1. GaAl2N2P in P21, +2% uniaxial strain along [100]: PET-OMAD-S (machine-learned potential) energy relative to the unstrained cell 3.487 meV/atom, uniaxial stress, positive in tension 4.290 GPa
2. cubic Co3Fe5 in Im-3m, No. 229: PBEsol magnetic moment 2.28 μB/atom
3. monoclinic Mo3NbW2 in C2/m, No. 12, +0.8% biaxial strain in the (001) plane: PET-MAD-S 1.6 (machine-learned potential) volume 16.3 Å³/atom
4. thiospinel CuIr2S4, -4.5% biaxial strain in the (001) plane: PBE density 8.200 g/cm³, mean distance to the nearest neighbour 2.306 Å, shortest distance from S to its first shell of neighbours 2.289 Å, longest distance from S to its first shell of neighbours 2.383 Å, strain normal to the (001) plane 4.521 % [experimental value: unstrained CuIr2S4 (cuproiridisite, Fd-3m): density 7.84 g/cm³]
5. C15 LaMg2 in Fd-3m, No. 227: r2SCAN formation energy -0.16 eV/atom
6. tetragonal GeSb2Se4 in I-4m2, No. 119: PBE lattice constant a 5.732 Å, lattice constant c 11.33 Å, density 5.639 g/cm³, mean distance to the nearest neighbour 2.835 Å, shortest distance from Se to its first shell of neighbours 2.806 Å, longest distance from Se to its first shell of neighbours 2.866 Å
7. monoclinic N2ScY in C2/m, No. 12: r2SCAN theoretical band gap 0.51 eV
8. trigonal GeO8SiSn4 in P3m1, No. 156: SevenNet-l3i5 (machine-learned potential) (remark: without LO-TO splitting) highest zone-center phonon 837 cm-1
9. rhombohedral Al2C3Hf5 in R-3m, No. 166, -1.2% uniaxial strain along [11-20]: PBE energy relative to the unstrained cell 2.181 meV/atom, uniaxial stress, positive in tension -3.655 GPa
10. orthorhombic GeO6Si2 in C222, No. 21, +2% biaxial strain in the (100) plane, other dimensions held: LDA theoretical smallest direct gap 4.210 eV
11. orthorhombic Mo3S8W in Pmm2, No. 25, +3.6% shear strain between [100] and [010]: PET-OMat-S+D3(BJ) (machine-learned potential) energy relative to the unstrained cell 0.869 meV/atom, shear stress 0.406 GPa
12. monoclinic Mo4S4SeTe3 in Pm, No. 6, +1% biaxial strain in the (001) plane, other dimensions held: r2SCAN+D3(BJ) electron effective mass 0.69 m_e
13. cubic NNb: PBE formation energy -1.00 eV/atom [experimental value: NNb (phase not stated): formation enthalpy -56.2 kcal/mol (298 K)]
14. BiNbO4 in Pnna, +1.5% shear strain between [100] and [010]: PBEsol hole mass (harmonic mean over directions) 2.281 m_e, energy relative to the unstrained cell 0.292 meV/atom, shear stress 0.397 GPa
15. double perovskite Cl6Cs2InNa: r2SCAN bulk modulus 23 GPa
16. cubic MnPd3 in Pm-3m, No. 221, on the lattice of Ni3Mn: PBE magnetic moment 0.97 μB/atom
17. PtS2, two-dimensional crystal, +2.4% biaxial strain in its plane: PBE lowest optical phonon at the zone centre (negative if imaginary) 281.3 cm⁻¹
18. trigonal BiCuO2 in P3m1, No. 156, at 16 GPa: mBJ (remark: doubtful) hole mass (harmonic mean over directions) 2.552 m_e
19. Ta5N6 in P63/mcm: PW91 (remark: doubtful) density of states within about 0.4 eV of the Fermi level 0.277 states/eV per atom
20. bromargyrite (AgBr): PBE hole mass (harmonic mean over directions) 0.581 m_e [experimental value: hole mass 0.79 m_e (single crystal, polaron mass; one of two values from band anisotropy, cyclotron resonance)]
21. hexagonal HfN2Zr in P-6m2, No. 187, +3% biaxial strain in the (0001) plane, other dimensions held: PBE density of states within about 0.4 eV of the Fermi level 0.254 states/eV per atom, energy relative to the unstrained cell 39.86 meV/atom, mean in-plane stress, positive in tension 16.92 GPa
22. rhombohedral Cd3MgSSe3 in R3m, No. 160, +1.8% shear strain between [1-100] and [11-20]: optB88-vdW hole mass (harmonic mean over directions) 0.298 m_e
23. zinc-blende GaP in F-43m: PBEsol lattice constant a 5.443 Å, density 4.148 g/cm³, mean distance to the nearest neighbour 2.357 Å, shortest distance from Ga to its first shell of neighbours 2.357 Å, longest distance from Ga to its first shell of neighbours 2.357 Å [experimental value: a = 5.451 Å (zincblende, 300 K), density 4.13 g/cm³ (zincblende, 300 K)]
24. tetragonal Fe3Ni4Pt in P4/mmm, No. 123: MACE-MPA-0 (machine-learned potential) (remark: without LO-TO splitting) highest zone-center phonon 250 cm-1